Simulation summary

1. In1 N6 Sc2 Y3 [#10], neutral Sc on the Y site (site 2 of 2), supercell of 24 atoms: DFT-HSE06 average outward displacement of the defect's nearest neighbors -0.064 angstrom, maximum displacement of a host atom from its unrelaxed position 0.071 angstrom
2. Ba3 O7 Ru2 [#139], neutral Ba vacancy defect (9-fold site), supercell of 24 atoms: DFT-r2SCAN average outward displacement of the defect's nearest neighbors 0.046 angstrom, maximum displacement of a host atom from its unrelaxed position 0.124 angstrom
3. C1 Si9 Sn2 [#156], neutral Si on the Sn site (next to 3 C and 1 Si), supercell of 36 atoms: DFT-r2SCAN average outward displacement of the defect's nearest neighbors -0.282 angstrom, maximum displacement of a host atom from its unrelaxed position 0.302 angstrom
4. B2 Ca3 Pd1 Pt6 [#12], neutral B vacancy defect, supercell of 36 atoms: DFT-r2SCAN average outward displacement of the defect's nearest neighbors 0.008 angstrom, maximum displacement of a host atom from its unrelaxed position 0.147 angstrom
5. InGa6P3Sb4 [Cm], neutral Ga-on-P antisite (site 1 of 3), 42-atom cell: DFT-r2SCAN average outward displacement of the defect's nearest neighbors 0.014 angstrom, maximum displacement of a host atom from its unrelaxed position 0.097 angstrom
6. C2 I3 N2 Rb1 [#59], neutral N vacancy defect, supercell of 32 atoms: DFT-r2SCAN average outward displacement of the defect's nearest neighbors -0.792 angstrom, maximum displacement of a host atom from its unrelaxed position 0.865 angstrom
7. ordered PbS0.625Se0.125Te0.25 [#10], neutral Te on the S site (site 3 of 3), supercell of 32 atoms: DFT-r2SCAN average outward displacement of the defect's nearest neighbors 0.138 angstrom, maximum displacement of a host atom from its unrelaxed position 0.146 angstrom
8. Mo2 Ni1 Rh1 [#47], neutral Rh vacancy defect, supercell of 32 atoms: DFT-r2SCAN average outward displacement of the defect's nearest neighbors -0.043 angstrom, maximum displacement of a host atom from its unrelaxed position 0.081 angstrom